DFT results

amorphous InGaO_x (In/Ga = 1/1), Ga atom (neighbours O at 1.85, 1.86, 1.86, 2.04 and 2.15 Å; nearest metal Ga at 2.94 Å; 2.53 Å from the defect) at interstitial H (charge +1; as a hydroxyl; nearest metals Ga at 2.5 Å, In at 2.6 Å, In at 2.9 Å, Ga at 3.1 Å and Ga at 3.2 Å) | HSE06 ΔSCF on r2SCAN geometries (remark: not checked against measurements; a learned potential made the glass; without the cell's charged background, about 0.2 eV higher per unit of positive charge) | core-level Ga 2p binding-energy shift (relative to its element's mean in the defect-free film): 0.00 eV
Ni3Si (space group Pm-3m), Hf migration by the vacancy mechanism, starting from Hf on Ni's site and a vacancy of Ni, whose lowest pair has Hf moved to Si's site | optB86b-vdW on r2SCAN geometries (remark: not checked against measurements; the host rearranges differently round the pair and the lone vacancy) | solute-vacancy binding energy (positive if they attract): 0.53 eV
monoclinic zirconia (space group P2_1/c), Mg–Ta complex (Mg_Zr–Ta_Zr), charge -2, spin 1/2, about C1 symmetry, nucleus: Zr with 7 O at 2.06 to 2.28 Å, 3.45 Å from the atom with the most spin | r2SCAN on HSE06 geometries | net spin on the atom (in its Voronoi cell): 0.017 electrons
monoclinic HfO2 (space group P21/c), Ba on Hf's site next to S on O's site, charge -1, spin 1/2, on the O site with 3 Hf at a mean 2.08 Å, about C1 symmetry, nucleus: S with 2 O at 2.31 to 2.54 Å, 3 Hf at 2.45 to 2.71 Å and 1 Ba at 2.97 Å, part of the defect and with the most spin | DD-PBE0 on HSE06 geometries (remark: this charge is never the stable one) | quadrupole coupling eQVzz/h of ³³S: -29.9 MHz | net spin on the atom (in its Voronoi cell): 0.563 electrons
F out-diffusion at the stepped Ir(211) surface, F overlayer of areal density 9.6 nm⁻² (7 atoms per cell), most weakly held atom rising from its optimal site 2.15 to 4.3 Å beneath the surface to its optimal site no more than 2.15 Å beneath it, remainder left adsorbed | RPBE + harmonic transition-state theory on rescaled rev-vdW-DF2 geometries and vibrations (remark: not checked against measurements; the saddle leads to a state with a displaced host atom) | log10 of the rate constant in s⁻¹ (200 °C): 13.0 | log10 of the rate constant in s⁻¹ (300 °C): 13.1 | log10 of the rate constant in s⁻¹ (400 °C): 13.1
amorphous In-Ga-Zn-O (In:Ga:Zn = 2:1:1), O atom (bonded to 2 Ga and 2 Zn; 2.90 Å from the defect) at an O vacancy holding one H (charge -1; as H on metal; the missing O was bonded to 1 Ga and 2 Zn; nearest metals Zn at 1.6 Å, Ga at 1.6 Å, Zn at 2.6 Å, Zn at 2.7 Å and Zn at 3.4 Å) | HSE06 on r2SCAN geometries (remark: such values missed their lab check; a learned potential made the glass; it may ionize in a larger cell; metals trap two of the electrons, and in HSE06 such forms are almost never as stable as charge +1) | quadrupole coupling C_Q of ¹⁷O: -2.29 MHz
amorphous In-Ga-Zn-O (In:Ga:Zn = 3:2:1), In atom (bonded to 5 O at 2.11 to 2.21 Å), melt-quench model no. 6, without defects | LAK on r2SCAN geometries (remark: such values missed their lab check, which had only other elements; a learned potential made the glass; the sign means little, as η is near 1) | quadrupole coupling C_Q of ¹¹⁵In: -143 MHz
Ta diffusion along the Σ5 (210)[001] symmetric tilt grain boundary in fcc Cu | PBEsol (remark: the same calculation in r2SCAN missed its lab check) | energy of the substitutional Ta above the most stable state of Ta there: 0.03 eV | energy of the pair of substitutional Ta and a vacancy on Cu sites above the most stable state of Ta there: 0.00 eV | energy of the Ta interstitial or interstitialcy above the most stable state of Ta there: 0.08 eV
3C-SiC (space group F-43m), Cu on Si's site, 3C polytype, charge 0, spin 3/2, about Td symmetry, nucleus: Si with 4 C at 1.89 Å, 5.34 Å from the atom with the most spin, mean of 12 alike | HSE06 | net spin on the atom (in its Voronoi cell): -0.001 electrons | net p spin on the atom (in its PAW sphere): -0.001 electrons
the gas-phase protolysis GaF3 + (CH3)3CNH2 → Ga((CH3)3CNH)F2 + HF | ωB97X-D3(BJ) | reaction entropy at 298 K and 1 bar: -10.3 J/(mol K) | zero-point contribution to the reaction enthalpy: -7.8 kJ/mol
the aqueous oxidation of the Si-Si bond of SiH(OSiH3)(SiH3)-SiH3 (a cluster model of silicon's native oxide) by H2SO5, 3 further explicit waters, etchant at 1 mol/L, its parts already together, multistep oxidation | ωB97M-V/SMD//B3LYP-D4 (remark: this method missed its lab check) | electronic energy of the reactant complex relative to the separated reactants: -26.4 kJ/mol | electronic energy of the first transition state relative to the separated reactants (Si-O forms and H transfer): 56.3 kJ/mol | electronic energy of the intermediate relative to the separated reactants (adduct): 34.1 kJ/mol | electronic energy of the second transition state relative to the separated reactants (Si-O forms, Si-Si breaks, O-O breaks and H transfer): 56.0 kJ/mol | electronic energy of the product complex relative to the separated reactants: -571.5 kJ/mol
amorphous In-Ga-Zn oxide (In:Ga:Zn = 2:1:2), O atom (of a hydroxyl; neighbours Ga at 1.86 Å (which has 4 O), Zn at 2.00 Å (4 O); H at 0.975 Å; 0.97 Å from the defect) at interstitial H (charge +1; as a hydroxyl; nearest metals Ga at 2.4 Å, Zn at 2.4 Å, Ga at 2.9 Å, Zn at 3.0 Å and In at 3.3 Å), 1 eV broadening, energy scale calibrated to ZnO's measured peak | r2SCAN with a full core hole (remark: not checked against measurements; a learned potential made the glass) | peak cross-section of the O K-edge absorption (1st of 3 peaks): 1.80 Mb | peak cross-section of the O K-edge absorption (2nd of 3 peaks): 0.58 Mb | peak cross-section of the O K-edge absorption (3rd of 3 peaks): 0.49 Mb
the aqueous cleavage of the Si-O bond of Si(OSiH3)3-OH (a cluster model of SiO2) by NH2O⁻, 3 further explicit waters, etchant at 1 mol/L, associative path | ωB97M-V/SMD//B3LYP-D4 (remark: this method missed its lab check) | gas-phase electronic part of the Gibbs energy barrier at 25 °C: 64.6 kJ/mol | continuum solvation part of the Gibbs energy barrier at 25 °C: 7.2 kJ/mol | zero-point part of the Gibbs energy barrier at 25 °C: -1.2 kJ/mol | thermal enthalpy part of the Gibbs energy barrier at 25 °C: -5.4 kJ/mol | entropic (-TΔS) part of the Gibbs energy barrier at 25 °C: 18.1 kJ/mol
amorphous In-Ga oxide (In:Ga = 1:2), Ga atom (bonded to 4 O and 1 H; to 5 O without the defect; 1.72 Å from the defect) at an O vacancy with one H 3.6 Å away (charge -1; as H on metal; the missing O was bonded to 1 In and 2 Ga; the metals nearest to the vacant site are In at 1.5 Å, Ga at 1.7 Å, In at 2.5 Å, Ga at 3.0 Å and Ga at 3.3 Å) | LAK on r2SCAN geometries (remark: such values missed their lab check; a learned potential made the glass; metals trap two of the electrons, and in HSE06 such forms are almost never as stable as charge +1) | quadrupole coupling C_Q of ⁷¹Ga: 13.3 MHz
α-quartz silica (space group P3_221), F–vacancy complex (F_O–V_O), spin magnetic moments of 0 and 1 μB in charge states +3 and +2, respectively, metastable in charge state +3 | DD-r2SCAN (remark: one charge is never the lowest (negative U); the pair isn't bound at some charges; an unsure charge correction; other motions may carry the capture; the carrier changes its orbital on the way; one vibration describes it poorly; such barriers missed their lab check, and real ones can be far lower) | Marcus capture barrier (electron capture at charge +3): 2.08 eV
Ni-site Nb in amorphous Ni55W45, mean across local environments, one per site | RPBE on r2SCAN geometries (remark: not checked against measurements; a learned potential made the glass; only 2 sites gave a value; sites were chosen for an easy hop of the host's atom) | binding energy to a neighbouring Ni vacancy (positive if they attract): 0.23 eV